cesium titanium fluoride (CsTiF3) in Pm-3m by GGA-PBEsol → formation energy -2.8 eV/atom
titanium tungsten oxide (TiWO5) in I4mm by GGA-PBEsol (remark: doubtful: it includes the strain energy of another functional's geometry) → formation energy -2.4 eV/atom
B4NPSb2 in R3m by GGA-PBE → formation energy 0.4 eV/atom
Al2PAs in R3m by PBE+D3 → formation energy -0.6 eV/atom
lanthanum cobalt zirconium oxide (La2CoZrO6) in P4/mmm by AM05 (remark: doubtful: it includes the strain energy of another functional's geometry) → formation energy -2.8 eV/atom
barium vanadium osmium oxide (Ba2VOsO6) in P-3m1 by PBE+U → formation energy -2.5 eV/atom
strontium hafnium titanium oxide (Sr2HfTiO6) in P4/mcc by GGA-PBE → formation energy -3.3 eV/atom
tantalum niobium phosphide (TaNb3P4) in Cc, Cc-ordered, unlike-pair fraction 38% by PET-OMat-S (machine-learned potential) → formation energy -1.0 eV/atom
PbSrZrSnO6 in P4/mmm by GGA-PBE → formation energy -2.2 eV/atom
MgScS2I in I-4m2 by PET-MAD-S 1.6+D3(BJ) (machine-learned potential) → formation energy -1.7 eV/atom
tin copper oxide (SnCuO2) in P4mm by DFT-LDA (remark: doubtful: it includes the strain energy of another functional's geometry) → formation energy -1.0 eV/atom
CsKGe2Br6 in Pm by r²SCAN → formation energy -1.3 eV/atom
PdCoOSe in R3m by vdW-DF-C09 → formation energy -0.4 eV/atom
titanium vanadium germanide (TiVGe2) in R-3m by WC (remark: doubtful: it includes the strain energy of another functional's geometry) → formation energy -0.2 eV/atom
RbF in Pm-3m by r²SCAN → formation energy -2.8 eV/atom [measured: RbF (Fm-3m): formation enthalpy = -557.7 kJ/mol (298 K)]
Al2SeS in P-6m2 by PET-MAD-S 1.6+D3(BJ) (machine-learned potential) → formation energy -0.9 eV/atom